[r²SCAN+D3(BJ)+SOC] rhombohedral Al2Ru4NbTi (R-3m), Ge incorporated on the Al sublattice, 1 in 8 (remark: doubtful: it includes the strain energy of another functional's geometry): substitution energy = 0.19 eV
[r2SCAN] HfNb3C4 (R-3m), Ti substituting for Hf, 1 in 4: substitution energy = 0.35 eV
[r²SCAN+SOC] trigonal Al2V3TiC2 (P3m1), Ge incorporated on the Al sublattice (next to 6 Al and 6 V), 1 in 8 (remark: doubtful: it includes the strain energy of another functional's geometry): substitution energy = 0.19 eV
[MACE-MPA-0+D3(BJ) (machine-learned potential)] triclinic Sn4S5Se3 (P1), P incorporated on the S sublattice (site 5 of 5), 1 in 10: substitution energy = 1.88 eV
[PET-OMat-S (machine-learned potential)] orthorhombic Ag2S (Cmcm), N incorporated on the S sublattice, under -2.4% of biaxial strain in the (001) plane, 1 in 8 (remark: doubtful: it relaxed to a cell whose proportions differ from the given one's by over 8%): substitution energy = 2.72 eV
[PBEsol] hexagonal Ba3N (P6_3/mcm), La incorporated on the Ba sublattice, 1 in 18: substitution energy = -0.38 eV
[optB86b-vdW] Ge3Si3N8 (P-6), O substituting for N (next to 2 Ge and 1 Si), 1 in 16 (remark: doubtful: it includes the strain energy of another functional's geometry): substitution energy = -0.35 eV
[PBE] Si7C (R3), Al substituting for C, 1 in 4: substitution energy = -0.32 eV
[rev-vdW-DF2] monoclinic AlIn3N4 (Pm), Zn incorporated on the Al sublattice, 1 in 4 (remark: doubtful: it includes the strain energy of another functional's geometry): substitution energy = 3.98 eV
[SevenNet-0+D3(BJ) (machine-learned potential)] rhombohedral GaInSeTe (R3m), Bi incorporated on the Se sublattice, under +1% of biaxial strain in the (0001) plane (on the ordered crystal's own axes), 1 in 7: substitution energy = 1.04 eV
[PBE+D3] monoclinic Cs2S3 (Cc), P incorporated on the S sublattice (4-fold site), 1 in 18 (remark: doubtful: it includes the strain energy of another functional's geometry): substitution energy = 0.18 eV
[rev-vdW-DF2] trigonal Pb3SSeTe (P3m1), Bi incorporated on the Te sublattice, 1 in 4: substitution energy = 1.74 eV
[PET-OMat-S (machine-learned potential)] monoclinic Ga2BP3 (Cc), S incorporated on the P sublattice (site 2 of 3), 1 in 18: substitution energy = 0.21 eV
[PBEsol] hexagonal AlInTi4C2 (P-6m2), B incorporated on the C sublattice, 1 in 8: substitution energy = 1.45 eV
[PBE+D3(BJ)] trigonal Sn2Ti2S7Se (P3m1), Ta incorporated on the Sn sublattice (site 2 of 2), 1 in 6: substitution energy = -1.42 eV
[PBEsol] tetragonal Cr2CuSe4 (I4_1/amd), Al incorporated on the Cu sublattice, 1 in 4: substitution energy = -1.02 eV
[LDA] GeSi2 (P3m1), Sb substituting for Ge (site 1 of 4), 1 in 12: substitution energy = 1.09 eV
[LDA] triclinic SnGeSi2O8 (P1), B incorporated on the Si sublattice (site 2 of 2), 1 in 4 (remark: doubtful: it includes the strain energy of another functional's geometry): substitution energy = 3.52 eV
[vdW-DF-C09] cubic ReO3, vanadium incorporated on the Re sublattice, 1 in 8 (remark: doubtful: it includes the strain energy of another functional's geometry): substitution energy = -1.78 eV
[PET-OMat-S (machine-learned potential)] lautite (CuAsS), Al incorporated on the As sublattice, 1 in 8: substitution energy = -0.27 eV
[PBEsol] tetragonal AlAg2SrSb (I4mm), La incorporated on the Sr sublattice, 1 in 5 (remark: doubtful: it includes the strain energy of another functional's geometry): substitution energy = -0.30 eV
[PBEsol] Cd4ZnS3Se2 (Cm), Cl substituting for S (site 1 of 3), 1 in 9: substitution energy = 0.58 eV
[PBE] trigonal Mg6S5Se (P3m1), As incorporated on the Se sublattice, 1 in 4 (remark: doubtful: it includes the strain energy of another functional's geometry): substitution energy = 2.81 eV
[MACE-MPA-0 (machine-learned potential)] hexagonal MgS (P6_3mc), Cu incorporated on the Mg sublattice (site 1 of 2), 1 in 16: substitution energy = 2.91 eV